{"formula": "wurtzite MgSe", "xc": "TASK", "mean electron effective mass [m_e]": 0.26}
{"formula": "TeO2", "sg": "Ima2", "xc": "GGA-PBEsol", "mean electron effective mass [m_e]": 0.45}
{"formula": "MgV2O5", "sg": "Cmcm", "case": "+2.4% uniaxial strain along [001], other dimensions held", "xc": "r²SCAN", "remark": "doubtful", "mean electron effective mass [m_e]": 2.67}
{"formula": "InTlF₆", "sg": "R-3", "case": "lattice fixed to that of TlGaF₆", "xc": "WC", "mean electron effective mass [m_e]": 0.48}
{"formula": "PbGe₂SeTe₂", "sg": "I4/mmm", "xc": "r²SCAN", "mean electron effective mass [m_e]": 0.07}
{"formula": "Bi₂CuKO₂Se₂", "sg": "P-4m2", "case": "lattice fixed to that of AgCuBi₂O₂Se₂", "xc": "AM05", "mean electron effective mass [m_e]": 0.21}
{"formula": "LaSH", "sg": "P-6m2", "xc": "GGA-PBEsol", "mean electron effective mass [m_e]": 0.37}
{"formula": "Zr₃Pb₂O₈", "sg": "C2/m", "xc": "GGA-PBEsol", "mean electron effective mass [m_e]": 1.26}
{"formula": "Sc2S2Se", "sg": "Immm", "case": "+3% shear strain between [001] and [100]", "xc": "HSE06", "mean electron effective mass [m_e]": 0.45}
{"formula": "NaSbV₄O₁₂", "sg": "P-1", "case": "biaxially strained by +2% in the (001) plane", "xc": "vdW-DF-cx", "mean electron effective mass [m_e]": 3.20}
{"formula": "C₆H₆N₂O₂Te", "sg": "P-1", "xc": "mBEEF", "mean electron effective mass [m_e]": 2.37}
{"formula": "C₁₀H₁₄O₄Pt", "sg": "P-1", "xc": "HLE17", "remark": "doubtful", "mean electron effective mass [m_e]": 4.40}